B substituting for Si at the coincidence CoSi2–Ta interface (Si-terminated CoSi2(111), bcc Ta(110)), one solute atom per 1.22 nm², matched at 5:8 surface cells, rotated by 24.7°, Ta strained by 0.5% and -1.5% by DFT (PBEsol) (remark: the same calculation in r2SCAN missed its lab check; an idealized interface, with no sites tried inside the Ta; the conductor would break within itself first) → Rice-Wang change in the work of separation per solute atom (negative if embrittling) (solute on the CoSi2 fracture surface) 0.64 eV
(21-31) twin boundary in hcp Ru with Mg solute, one solute atom per 0.93 nm² by DFT (r2SCAN) (remark: only its sign was checked against measurements; the host has moments that may be an artifact) → Rice-Wang change in the work of separation per solute atom (negative if embrittling) (solute at its most stable site on either fracture surface) -1.59 eV, change in the work of separation per area (solute at its most stable site on either fracture surface) -0.27 J/m²
Ru at the Σ5 (310)[001] symmetric tilt grain boundary in bcc W, one solute atom per 0.79 nm² by RPBE (remark: only its sign in r2SCAN was checked against measurements) → Rice-Wang change in the work of separation per solute atom (negative if embrittling) (solute at its most stable site on either fracture surface) -0.71 eV
Al-site W at the coincidence interface of NiAl(110) on O-terminated α-quartz SiO2(0001), one solute atom per 1.74 nm², matched at 15:8 surface cells, rotated by 30°, SiO2 strained by 2.9% and 0.8% by DFT (PBEsol) (remark: the same calculation in r2SCAN missed its lab check; an idealized interface, with no sites tried inside the SiO2; the partner has distorted; the conductor would break within itself first; the fracture surfaces are metastable; the bare oxygen-rich face may have a lower form) → Rice-Wang change in the work of separation per solute atom (negative if embrittling) (solute on the NiAl fracture surface) 0.05 eV
As substitution for Si at the Si-terminated NiSi2(111) ∥ Ti-terminated TiN(111) CSL interface, one solute atom per 0.88 nm², matched at 7:12 surface cells, rotated by 10.9°, TiN strained by -2.8% and -2.8% by DFT (r2SCAN) (remark: this method missed its lab check; an idealized interface, with no sites tried inside the TiN; the conductor would break within itself first) → Rice-Wang change in the work of separation per solute atom (negative if embrittling) (solute on the NiSi2 fracture surface) -0.47 eV, change in the work of separation per area (solute on the NiSi2 fracture surface) -0.09 J/m²
Mo segregant at the Ta-terminated Cu(111)/WC-type TaN(0001) coincidence interface, one solute atom per 0.66 nm², matched at 4:3 surface cells, rotated by 30°, TaN strained by -0.6% and -0.6% by DFT (PBEsol) (remark: the same calculation in r2SCAN missed its lab check; an idealized interface, with no sites tried inside the TaN; the conductor would break within itself first) → Rice-Wang change in the work of separation per solute atom (negative if embrittling) (solute on the TaN fracture surface) 0.70 eV
Ru at the coherent interface of Ir(111) with Ru(0001), one solute atom per 0.77 nm², matched at 1:1 surface cells, rotated by 0°, Ru strained by 0.5% and 0.5% by RPBE (remark: the same calculation in r2SCAN missed its lab check; an idealized interface, with no sites tried inside the Ru; the conductor would break within itself first) → Rice-Wang change in the work of separation per solute atom (negative if embrittling) (solute on the Ru fracture surface) 1.29 eV
Al segregant at the coincidence interface between Ir(111) and β-Si3N4(0001), one solute atom per 1.60 nm², matched at 25:3 surface cells, rotated by 30°, Si3N4 strained by 3.2% and 3.2% by DFT (PBEsol) (remark: the same calculation in r2SCAN missed its lab check; an idealized interface, with no sites tried inside the Si3N4; the fracture surfaces are metastable; includes a transfer of charge that parted faces wouldn't have) → Rice-Wang change in the work of separation per solute atom (negative if embrittling) (solute on the Si3N4 fracture surface) 0.72 eV
V at the Σ5 symmetric tilt grain boundary on the (210) plane with [001] tilt axis in fcc Cu, one solute atom per 0.86 nm² by DFT (PBEsol) (remark: only its sign in r2SCAN was checked against measurements) → Rice-Wang change in the work of separation per solute atom (negative if embrittling) (solute at its most stable site on either fracture surface) -0.09 eV
La segregant at the coincidence interface between Cu(111) and β-Si3N4(0001), one solute atom per 0.50 nm², matched at 9:1 surface cells, rotated by 0°, Si3N4 strained by -0.3% and -0.3% by DFT (r2SCAN) (remark: this method missed its lab check; an idealized interface, with no sites tried inside the Si3N4; the conductor would break within itself first; the fracture surfaces are metastable; includes a transfer of charge that parted faces wouldn't have) → Rice-Wang change in the work of separation per solute atom (negative if embrittling) (solute on the Si3N4 fracture surface) -2.45 eV, change in the work of separation per area (solute on the Si3N4 fracture surface) -0.79 J/m²
Te solute atom at a CSL interface of Cu(111) and Ru(0001), one solute atom per 0.72 nm², matched at 13:12 surface cells, rotated by 16.1°, Ru strained by -2.7% and -2.7% by DFT (r2SCAN) (remark: this method missed its lab check; an idealized interface, with no sites tried inside the Ru; the conductor would break within itself first) → Rice-Wang change in the work of separation per solute atom (negative if embrittling) (solute on the Ru fracture surface) -3.22 eV, change in the work of separation per area (solute on the Ru fracture surface) -0.72 J/m²
Al solute atom at a CSL interface of Mo(110) and Ti(0001), one solute atom per 1.05 nm², matched at 15:14 surface cells, rotated by 0.4°, Ti strained by 1.4% and -0.6% by DFT (PBEsol) (remark: the same calculation in r2SCAN missed its lab check; an idealized interface, with no sites tried inside the Ti; the partner has distorted; a lower, rearranged form isn't counted; may depend strongly on the coverage) → Rice-Wang change in the work of separation per solute atom (negative if embrittling) (solute on the Mo fracture surface) 0.00 eV
La at the Σ7 (321)[-111] symmetric tilt grain boundary in bcc Mo, one solute atom per 0.93 nm² by RPBE (remark: only its sign in r2SCAN was checked against measurements) → Rice-Wang change in the work of separation per solute atom (negative if embrittling) (solute at its most stable site on either fracture surface) -2.46 eV
Co substituting for Cu at the coincidence interface of Al-terminated θ-CuAl2(001) with TiN(001), one solute atom per 0.72 nm², matched at 1:4 surface cells, rotated by 0°, TiN strained by 0.3% and 0.3% by DFT (r2SCAN) (remark: this method missed its lab check; an idealized interface, with no sites tried inside the TiN) → Rice-Wang change in the work of separation per solute atom (negative if embrittling) (solute on the TiN fracture surface) 4.70 eV, change in the work of separation per area (solute on the TiN fracture surface) 1.05 J/m²
Ti_Co at the Si-terminated CoSi2(111)/N-terminated WC-type TaN(0001) coincidence interface, one solute atom per 0.86 nm², matched at 7:12 surface cells, rotated by 10.9°, TaN strained by -2.2% and -2.2% by RPBE (remark: the same calculation in r2SCAN missed its lab check; an idealized interface, with no sites tried inside the TaN; a lower structure may exist; the clean interface may be only metastable; the conductor would break within itself first; the fracture surfaces are metastable) → Rice-Wang change in the work of separation per solute atom (negative if embrittling) (solute on the TaN fracture surface) -0.75 eV
zinc substituted for silicon at the (011) twin boundary in C54-structured TiSi2, one solute atom per 1.13 nm², with a the shortest axis and c the longest by RPBE (remark: not checked against measurements; the fracture surfaces are metastable) → Rice-Wang change in the work of separation per solute atom (negative if embrittling) (solute at its most stable site on either fracture surface) -1.02 eV
Ge segregant at the O-terminated Mo(110)/SiO2(0001) coincidence interface (SiO2 as α-quartz), one solute atom per 1.19 nm², matched at 17:6 surface cells, rotated by 4.7°, SiO2 strained by -0.9% and -4.3% by DFT (r2SCAN) (remark: this method missed its lab check; an idealized interface, with no sites tried inside the SiO2; the partner has distorted; the conductor would break within itself first; the fracture surfaces are metastable; the bare oxygen-rich face may have a lower form) → Rice-Wang change in the work of separation per solute atom (negative if embrittling) (solute on the Mo fracture surface) -2.31 eV, change in the work of separation per area (solute on the Mo fracture surface) -0.31 J/m²
Ta substituting for Si at the tetragonal MoSi2(110)/Ti-terminated TiN(111) coincidence interface, one solute atom per 0.71 nm², matched at 4:9 surface cells, rotated by 0.1°, TiN strained by 0.9% and 0.6% by RPBE (remark: the same calculation in r2SCAN missed its lab check; an idealized interface, with no sites tried inside the TiN; the conductor would break within itself first) → Rice-Wang change in the work of separation per solute atom (negative if embrittling) (solute on the MoSi2 fracture surface) -0.92 eV
Ir (fcc) sigma-9 (221)[1-10] symmetric tilt boundary containing Mg, one solute atom per 0.89 nm² by RPBE (remark: only its sign in r2SCAN was checked against measurements) → Rice-Wang change in the work of separation per solute atom (negative if embrittling) (solute at its most stable site on either fracture surface) -0.90 eV